Ba-Ca-Ag compound Ba2Ca3Ag2 (space group C2/m), (110) facet, 8.4 Å slab by WC => density of states within about 0.2 eV of the Fermi level 0.987 states/eV per atom
Ru-Pd-Al compound Ru3PdAl4 (space group Pmmm), neutral Ru on the Al site (Ru_Al) (next to 6 Al and 8 Ru), pure-element reservoirs, 32-atom supercell by PET-MAD-S 1.6 (machine-learned potential) => formation energy 2.99 eV
AuAl (space group I4/mcm), (101) surface, 10.5 Å film by DFT (PBEsol) => calculated band gap 0.00 eV; vs experiment: bulk AuAl (phase not stated): band gap = 0 eV (metallic, no gap)
Hf2Ni3Cu4 (space group C2/m), Sc substituting for Hf, 1 in 8 by HSE06 hybrid DFT (remark: doubtful: it includes the strain energy of another functional's geometry) => substitution energy -0.14 eV